Simulation summary

Task: estimate the PET-OMAD-S+D3(BJ) (machine-learned potential) result for Ca4Si2Se7S (#6) (-0.8% biaxial strain in the (100) plane).
Answer: energy relative to the unstrained cell 0.730 meV/atom and mean in-plane stress, positive in tension -0.631 GPa